monoclinic ZrO2 [P21/c], interstitial N, net spin 0 μB at charge +1 and 1 μB at charge 0, in a metastable form at charge +1 by DFT-r2SCAN (remark: a lower electronic state was found; one charge is never the lowest (negative U); one vibration describes it poorly; from an extrapolated curve; such barriers missed their lab check, and real ones can be far lower) -> classical capture barrier from the configuration-coordinate curves (electron capture at charge +1) 0.29 eV
4H-SiC [P63mc], Al on Si's site next to a vacancy of Si, on the hexagonal site of Si and the quasi-cubic site of Si, net spin 3 μB at charge -2 and 2 μB at charge -3 by DD-r2SCAN (remark: the spin is unsure; the pair isn't bound at some charges; from an extrapolated curve; such barriers missed their lab check, and real ones can be far lower) -> classical capture barrier from the configuration-coordinate curves (electron capture at charge -2) 0.04 eV
rutile TiO₂ [P4₂/mnm, #136], substitutional Hg on the Ti site (Hg_Ti), net spin 0 μB at charge 0 and 1 μB at charge -1, in a metastable form at charge 0 by DFT-HSE06 (remark: one charge is never the lowest (negative U); depends on the cell's size; such barriers missed their lab check, and real ones can be far lower) -> classical capture barrier from the configuration-coordinate curves (electron capture at charge 0) 0.55 eV, Marcus capture barrier (electron capture at charge 0) 0.69 eV
zinc-blende GaAs [F4̄3m, #216], substitutional Pd on the Ga site (Pd_Ga), net spin 3 μB at charge 0 and 2 μB at charge -1 by DFT-HSE06 (remark: the spin is unsure; from an extrapolated curve; such barriers missed their lab check, and real ones can be far lower) -> classical capture barrier from the configuration-coordinate curves (electron capture at charge 0) 0.86 eV, classical capture barrier from the configuration-coordinate curves (hole capture at charge -1) 0.26 eV
wurtzite GaN, pair made of substitutional Si on the Ga site and a vacancy on the Ga sublattice (Si_Ga–V_Ga), net spin 1 μB at charge -1 and 0 μB at charge -2 by DFT-r2SCAN (remark: such barriers missed their lab check, and real ones can be far lower) -> classical capture barrier from the configuration-coordinate curves (electron capture at charge -1) 0.08 eV, Marcus capture barrier (electron capture at charge -1) 0.17 eV, Marcus capture barrier (hole capture at charge -2) 0.54 eV
diamond cubic Si [Fd3̄m, #227], pair made of a substitutional Au dopant and a substitutional Sn dopant (Au_Si–Sn_Si), net spin 2 μB at charge +1 and 1 μB at charge 0 by DFT-HSE06 (remark: the spin is unsure; from an extrapolated curve; such barriers missed their lab check, and real ones can be far lower) -> classical capture barrier from the configuration-coordinate curves (electron capture at charge +1) 0.83 eV, classical capture barrier from the configuration-coordinate curves (hole capture at charge 0) 0.06 eV